{"compound": "AgGeSeS2", "space_group": "C2/m", "method": "r²SCAN+rVV10", "modulus of rigidity [GPa]": 12.9, "Young's modulus (Y) [GPa]": 33.1, "Poisson's coefficient ν": 0.29, "ρ_calc [g/cm3]": 4.65, "K [GPa]": 21.9, "elastic anisotropy index Aᵁ": 2.5}
{"compound": "Ni4Zn8Zr", "space_group": "I4/mmm, #139", "method": "r²SCAN", "modulus of rigidity [GPa]": 63.2, "Young's modulus (Y) [GPa]": 164, "Poisson's coefficient ν": 0.30, "ρ_calc [g/cm3]": 8.16, "K [GPa]": 138, "elastic anisotropy index Aᵁ": 0.64}
{"compound": "Mg6RhIn2", "space_group": "P-62m", "method": "r²SCAN", "modulus of rigidity [GPa]": 30.5, "Young's modulus (Y) [GPa]": 76.7, "Poisson's coefficient ν": 0.26, "ρ_calc [g/cm3]": 4.27, "K [GPa]": 52.7, "elastic anisotropy index Aᵁ": 0.11}
{"compound": "Ba3NbAs3O", "space_group": "Pnma", "method": "r²SCAN+rVV10", "modulus of rigidity [GPa]": 16.8, "Young's modulus (Y) [GPa]": 44.5, "Poisson's coefficient ν": 0.32, "ρ_calc [g/cm3]": 4.89, "K [GPa]": 41.3, "elastic anisotropy index Aᵁ": 1.5}